Calculations on Hf(OMe)4 adsorbed on Si(100)-(2×1), with one H on each dimer atom (coverage 0.85 per nm², intact) with rev-vdW-DF2//r²SCAN+rVV10 (remark: not checked against measurements; counts from the monomer, though the vapour can be largely dimers) yield an adsorption energy (negative if bound) of -0.44 eV.
Calculations on Nb at the symmetric [1-210] tilt grain boundary with (10-11) boundary plane in hcp Ru (on a Ru site at a distance of 2.3 Å from the grain boundary plane, 1 solute atom per 0.66 nm² of boundary) with r²SCAN (remark: this method missed its lab check) yield a segregation energy from a substitutional site in bulk Ru (negative if bound) of -0.15 eV.
With r²SCAN, we obtain for magnesium and tantalum co-doped AlN, hexagonal BN-like polymorph with planarity enforced, 16.7% and 8.33% of cation sites respectively (cell and ions relaxed to zero stress, single Al36Mg8Ta4N48 SQS cell) (remark: the same calculation in HSE06 missed its lab check) a calculated band gap (counting any defect levels) of 1.3 eV.
With RPBE//rev-vdW-DF2, we obtain for the reaction Al(CH3)3* → Al(CH3)2* + CH3* on Al-terminated RuAl(100) precovered with 1.9 tmm per nm² (1.07 nm² cell, tmm: trimethylenemethane) an activation barrier from the adsorbed reactant of 1.10 eV, an energy of the transition state relative to the gas-phase reactant of 0.93 eV and an energy of the transition state less that on the clean surface, both relative to the gas of 0.62 eV.
With scalar-relativistic r²SCAN, we obtain for an isolated pair of neutral Mo and Tc atoms (lowest electronic state found, spin-unrestricted) an expectation value of S² (0.3 Å apart) of 3.76, an expectation value of S² (0.35 Å apart) of 0.76, an expectation value of S² (0.4 Å apart) of 1.49, an expectation value of S² (0.45 Å apart) of 3.76, an expectation value of S² (0.5 Å apart) of 3.76 and an expectation value of S² (0.6 Å apart) of 3.76.
With B2GP-PLYP-D3(BJ)//ωB97X-D3(BJ), we obtain for the gas-phase EI fragmentation pathway ZnFCl + e⁻ → ZnCl + F⁺ + 2e⁻ (remark: not checked against measurements) a thermochemical threshold energy at 0 K of 22.48 eV.
With r²SCAN, we obtain for interstitial molecular O2 in amorphous indium gallium oxide (In:Ga = 3:1) (site: beside a void, form at q = 0: triplet O2, metal bonds: none on the first O, In at 2.49 Å on the second O) (remark: a learned potential made the glass; not checked against measurements, and a related check on crystals missed; one site in one model; in a larger cell the conduction band may take its electrons) a transition level below conduction band (0/-1) of 0.05 eV and a transition level below conduction band (-1/-2) of -0.19 eV.
Calculations on an O atom (bonded to 1 In, 1 Ga and 1 Zn; 3.59 Å from the defect) at an O vacancy holding one H (charge -1; as H on metal; the missing O was bonded to 1 In, 1 Ga and 2 Zn; nearest metals Ga at 1.9 Å, Zn at 2.4 Å, Zn at 2.5 Å, In at 2.9 Å and Ga at 3.4 Å) in amorphous InGaZnO4 generated with a cooling rate of 270 K/ps with HSE06 on r²SCAN geometries (remark: such values missed their lab check; a learned potential made the glass; it may ionize in a larger cell; metals trap two of the electrons, and in HSE06 such forms are almost never as stable as charge +1) yield a quadrupole coupling C_Q of ¹⁷O of -4.82 MHz.